Simulation summary

Formula, Symmetry, Method, Remark, Mass density [g cm⁻³], experiment
In, "Pm3̄m, #221", r2SCAN, doubtful, 6.775, "In (distorted ccp, I4/mmm): density 7.31 g/cm³"